We ran optPBE-vdW on Zr4CoPd (101) [P4/mcc, #124] (8.3 Å thick) and found that its density of states within about 0.2 eV of the Fermi energy is 1.183 states/eV per atom.
When Ag5Al2 [I4/mmm] is calculated with PET-MAD-S 1.6 (machine-learned potential), the formation energy per atom is 0.0 eV atom⁻¹.
When Pd2AgSb (110) [Fm-3m, #225] (6.8 Å thick) is calculated with AM05, the workfunction is 4.6 eV.
When Pb-site In (site 2 of 2) in MgPb2SSe2 [Imm2, #44] (10% In doping) is calculated with optPBE-vdW, the theoretical energy gap between occupied and unoccupied states is 0.000 eV.
We ran OFR2 on the (100) surface of CrP2 [C2/m] (14.1 Å film) and found that its theoretical band-gap energy is 0.0 eV.
We ran LAK on the (0001) surface of beta-Ge3N4 [P63/m] (7.7 Å film) and found that its ionization energy is 6.2 eV.
We ran HSE06 on the (100) surface of SrCa2Ga2 [I4/mmm] (7.3 Å film) and found that its theoretical band-gap energy is 0.0 eV.
We ran HSE06 on Au-site Ga (11-fold site) in CoAu2In2 [P3m1, #156] (on 1 of 12 sublattice sites) (remark: doubtful) and found that its spin polarisation near the Fermi level is -18.17 % and its M_tot per cell is 11.25 Bohr magnetons.
When K2MnH6 [Fm-3m, #225] is calculated with PET-OMat-S (machine-learned potential), the lowest zone-center optical phonon frequency (negative if imaginary) is 106.0 cm-1.
When Te-site S (4-fold site) in CsLaCdTe3 [Cmcm, #63] (on 1 of 18 sublattice sites) is calculated with B1WC, the theoretical largest energy gap near the Fermi level is 2.523 eV and the theoretical energy gap between occupied and unoccupied states is 2.523 eV.
We ran HSE06 on a neutral Zn vacancy defect in MgCd2ZnSe4 [P-42m, #111] (supercell of 32 atoms) (remark: doubtful) and found that its M_tot per cell is 0.250 Bohr magnetons and its maximum spin magnetic moment on a single atom is 0.032 Bohr magnetons.
We ran GGA-PBEsol on IrIn5 (100) [I4/mcm, #140] (10.6 Å thick) and found that its workfunction is 4.1 eV.
Measurements on undoped AgCl (Fm-3m) find a band gap of 3.2 eV (298 K). We ran DSH on Cl-site Te in rock-salt AgCl (3.7% Te doping) and found that its theoretical largest energy gap near the Fermi level is 1.397 eV.
When MgPdGa (100) [I4mm, #107] (8.1 Å thick) is calculated with rMS-RPBEl (remark: doubtful: it includes the strain energy of another functional's geometry), the surface energy is 1.3 J/m2.
When Sr6N2OF3 (010) [C2/m, #12] (5.6 Å thick) is calculated with HSE06 (remark: doubtful: it includes the strain energy of another functional's geometry), the surface energy is 0.9 J/m2.
When W-site Ta in NbWTe4 [P-3m1, #164] (on 1 of 6 sublattice sites) is calculated with r²SCAN+rVV10, the density of states within about 0.4 eV of the Fermi energy is 0.543 states/eV per atom.
We ran GGA-PBEsol on a neutral N interstitial in In6GaAlN8 [P3m1, #156] (supercell of 32 atoms) (remark: doubtful) and found that its M_tot per cell is 0.438 Bohr magnetons and its maximum spin magnetic moment on a single atom is 0.123 Bohr magnetons.
We ran HSE06 on the (010) surface of MgNiSi [Pnma] (4.0 Å film) (remark: doubtful: it includes the strain energy of another functional's geometry) and found that its surface energy is 1.4 J/m2.
When a (110) film of Fe2Ge (about 11 Å thick, with Mn for the outermost Fe) is calculated with BEEF-vdW, the density of states within about 0.2 eV of the Fermi energy is 0.867 states/eV per atom, the spin polarisation near the Fermi level is -4.72 % and the maximum spin magnetic moment on a single atom is 2.237 Bohr magnetons.
We ran GGA-PBEsol on Li3AlGa2O6 (010) [Cm, #8] (13.8 Å thick) and found that its surface energy is 0.8 J/m2.
When a neutral Te vacancy (site 2 of 4) in MgZn3S2Te2 [P3m1] (48-atom cell) is calculated with DD-RSH-CAM, the theoretical largest energy gap near the Fermi level is 1.434 eV and the theoretical energy gap between occupied and unoccupied states is 1.434 eV.
We ran v2-sregTM on the (001) surface of TaNb2Mo2Si10 [Fmmm] (11.4 Å film) and found that its workfunction is 3.8 eV.
We ran HSE06 on Ta2NbCo9 (0001) [R-3m, #166] (18.5 Å thick) and found that its magnetization M is 0.7 Bohr magnetons per atom.
We ran GGA-PBEsol on Sc5PSe4 [I4/m, #87] (remark: without LO-TO splitting) and found that its highest-frequency Γ mode without LO–TO splitting is 381 cm-1.
We ran LDA on RuRhAlSi (110) [F-43m, #216] (4.2 Å thick) and found that its workfunction is 5.1 eV.
When Pt-site Pd (next to 6 Al and 3 Zr) in ZrPtAl [P-62c, #190] (on 1 of 12 sublattice sites) is calculated with mBEEF, the density of states within about 0.4 eV of the Fermi energy is 0.433 states/eV per atom.
When the (001) surface of α-CsReO4 [I41/amd] (11.0 Å film) is calculated with HSE06@PBE, the theoretical minimum vertical band gap is 5.910 eV.
Measurements on Bi4Si3O12 (I-43d) find a = 10.3 Å (eulytite, neutron diffraction). We ran HSE06 on Bi4Si3O12 [I-43d, #220] and found that its lattice parameter along the a axis is 10.36 Å.
When Hf2WTiC4 [R3m] is calculated with HISS, the density of states within about 0.4 eV of the Fermi energy is 0.161 states/eV per atom.
We ran WC on MgY2 (110) [P4/mmm, #123] (5.2 Å thick) and found that its workfunction is 2.5 eV.
When In6GaBi2 (110) [C2/m, #12] (9.3 Å thick) is calculated with r²SCAN, the theoretical band-gap energy is 0.0 eV.
We ran rVV10 on a 2D form of SnZnSeTe [P63mc, #186] (2-layer slab) (remark: doubtful) and found that its conduction band minimum below the vacuum level is 5.4 eV.